First-principles data

Q: What does PBEsol give for CuCdGe2As4 (space group I-4) (-1.2% equibiaxial strain in (001)) (remark: doubtful: the average over energy may be far from the value at the Fermi level itself, and can even change the other way)?
A: The density of states within about 0.2 eV of the Fermi level is 0.420 states/eV per atom.

Task: estimate the r2SCAN result for Mo3Ru3Ga2 (space group R3m) ((0001) biaxial strain, ε_∥ = +3%, ε_⊥ = 0).
Answer: density of states within about 0.2 eV of the Fermi level 0.335 states/eV per atom, energy relative to the unstrained cell 43.41 meV/atom and mean in-plane stress, positive in tension 14.84 GPa

Q: What does rSCAN give for TiMnFe4 (space group F-43m) (remark: doubtful)?
A: The density of states within about 0.2 eV of the Fermi level is 0.508 states/eV per atom, the spin polarisation near the Fermi level is 35.29 % and the largest spin moment on one atom is 3.629 μB.

Q: What does LDA give for Co2Ag2Cu3 (space group R3m) (external pressure of 9 GPa)?
A: The density of states within about 0.2 eV of the Fermi level is 0.803 states/eV per atom, the spin polarisation near the Fermi level is -59.63 % and the largest spin moment on one atom is 1.479 μB.

Task: estimate the MVS result for IrCo2NiSi4 (space group Pmmm).
Answer: density of states within about 0.2 eV of the Fermi level 0.484 states/eV per atom

Q: What does TM give for ZrWS3Se (space group Pm) (+3% strain applied along the [001] axis)?
A: The density of states within about 0.2 eV of the Fermi level is 0.614 states/eV per atom.

Q: What does r2SCAN give for Sc4NiPd2Zn (space group R-3m)?
A: The density of states within about 0.2 eV of the Fermi level is 0.670 states/eV per atom, the shear modulus (Hill average) is 33.05 GPa, the Young's modulus (Hill average) is 90.03 GPa, the elastic constant C11 is 159.4 GPa, the elastic constant C12 is 87.62 GPa and the elastic constant C13 is 80.02 GPa.

Q: What does optB86b-vdW give for USn (space group I4_1/amd)?
A: The density of states within about 0.2 eV of the Fermi level is 2.306 states/eV per atom, the mean Fermi velocity is 1.595 10⁵ m/s, the spin polarisation near the Fermi level is 60.52 %, the largest spin moment on one atom is 2.241 μB and the energy relative to the P4/mmm structure is -25.14 meV/atom.

Task: estimate the LDA result for L11 PtCu (space group R-3m).
Answer: density of states within about 0.2 eV of the Fermi level 0.398 states/eV per atom and mean Fermi velocity 7.823 10⁵ m/s

Q: What does PBEsol give for Ni2CuGa (space group P4/mmm) (on the lattice of Ni2CuSn)?
A: The density of states within about 0.2 eV of the Fermi level is 0.402 states/eV per atom, the shear modulus (Hill average) is 50.53 GPa, the Young's modulus (Hill average) is 128.5 GPa, the elastic constant C11 is 143.0 GPa, the elastic constant C12 is 68.16 GPa and the elastic constant C13 is 73.11 GPa.

Q: What does r2SCAN+SOC give for GeTe3 (space group P4/mmm) (remark: doubtful)?
A: The density of states within about 0.2 eV of the Fermi level is 0.396 states/eV per atom.

Q: What does vdW-DF3-opt1 give for ZrSnSe2Te2 (space group P-3m1)?
A: The density of states within about 0.2 eV of the Fermi level is 0.315 states/eV per atom.

Q: What does PBEsol give for BaLaS2H (space group P4/nmm) (lattice parameters set to BaLaS2F values)?
A: The density of states within about 0.2 eV of the Fermi level is 0.612 states/eV per atom.

Q: What does BEEF-vdW give for Ca3ScNSb2 (space group Immm) (+1% uniaxial strain along [010])?
A: The density of states within about 0.2 eV of the Fermi level is 0.033 states/eV per atom, the energy relative to the unstrained cell is 0.814 meV/atom and the uniaxial stress, positive in tension is 1.072 GPa.

Task: estimate the r2SCAN result for V2Ir5Mn (space group Amm2) (remark: doubtful).
Answer: density of states within about 0.2 eV of the Fermi level 0.598 states/eV per atom, spin polarisation near the Fermi level -17.48 % and largest spin moment on one atom 3.293 μB

Task: estimate the PBEsol result for indium bismuthide (space group P4/nmm) (remark: doubtful: it relaxed to a cell whose proportions differ from the given one's by over 8%).
Answer: density of states within about 0.2 eV of the Fermi level 0.292 states/eV per atom and mean Fermi velocity 6.596 10⁵ m/s

Q: What does BEEF-vdW give for HfCuGa2 (space group Cmcm)?
A: The density of states within about 0.2 eV of the Fermi level is 0.489 states/eV per atom.

Q: What does r2SCAN give for FeCoIn (space group P6_3/mmc)?
A: The density of states within about 0.2 eV of the Fermi level is 0.784 states/eV per atom, the spin polarisation near the Fermi level is -60.70 % and the largest spin moment on one atom is 2.965 μB.

Task: estimate the r2SCAN result for Ta4VPd (space group Amm2).
Answer: density of states within about 0.2 eV of the Fermi level 0.834 states/eV per atom

Task: estimate the HSE06 result for Nb4Ni3Rh (space group Pmmm).
Answer: density of states within about 0.2 eV of the Fermi level 0.663 states/eV per atom

Task: estimate the MS1 result for Ti3S3Se2Te (space group P3m1).
Answer: density of states within about 0.2 eV of the Fermi level 0.284 states/eV per atom

Q: What does LDA give for CsNbCl3 (space group P6_3/mmc) (remark: doubtful: the k-mesh, or the interpolation on it, may be too coarse)?
A: The density of states within about 0.2 eV of the Fermi level is 0.097 states/eV per atom.

Q: What does rMS-RPBEl give for TiRuAl5 (space group P4/mmm) (-1% equibiaxial strain in (001))?
A: The density of states within about 0.2 eV of the Fermi level is 0.389 states/eV per atom, the energy relative to the unstrained cell is 2.183 meV/atom and the mean in-plane stress, positive in tension is -2.129 GPa.

Q: What does optB88-vdW give for PdPtCu2O4 (space group P2/m) (-2% strain applied along the [001] axis)?
A: The density of states within about 0.2 eV of the Fermi level is 0.707 states/eV per atom.

Q: What does rSCAN give for palladium monotelluride (space group Fm-3m)?
A: The density of states within about 0.2 eV of the Fermi level is 0.580 states/eV per atom, the mean Fermi velocity is 9.913 10⁵ m/s and the energy relative to the P63/mmc structure is 72.59 meV/atom.

Q: What does r2SCAN+SOC give for rhombohedral perovskite LaNiO3 (-1.2% strain applied along the [1-100] axis) (remark: doubtful: the differences between the cells may be largely numerical noise or rounding)?
A: The density of states within about 0.2 eV of the Fermi level is 0.297 states/eV per atom.

Task: estimate the r2SCAN result for Ta4V3 (space group P6/mmm).
Answer: density of states within about 0.2 eV of the Fermi level 0.971 states/eV per atom, shear modulus (Hill average) 59.77 GPa, Young's modulus (Hill average) 163.3 GPa, elastic constant C11 263.4 GPa, elastic constant C12 173.6 GPa and elastic constant C13 157.0 GPa

Q: What does r2SCAN+rVV10 give for SrMoNO2 (space group P4/mmm)?
A: The density of states within about 0.2 eV of the Fermi level is 0.219 states/eV per atom.

Task: estimate the r2SCAN result for Rh4Ni (space group R-3m).
Answer: density of states within about 0.2 eV of the Fermi level 1.250 states/eV per atom, spin polarisation near the Fermi level -13.57 % and largest spin moment on one atom 0.884 μB

Task: estimate the r2SCAN result for Hf2TiRu (space group P4/mmm) (-1.5% equibiaxial strain in (001)).
Answer: density of states within about 0.2 eV of the Fermi level 1.097 states/eV per atom, mean Fermi velocity 3.164 10⁵ m/s and mean in-plane stress, positive in tension -3.933 GPa

Task: estimate the LAK result for Ti4FeAu (space group P4/mmm).
Answer: density of states within about 0.2 eV of the Fermi level 0.532 states/eV per atom

Task: estimate the r2SCAN+SOC result for MgZnInAl2 (space group I4mm).
Answer: density of states within about 0.2 eV of the Fermi level 0.234 states/eV per atom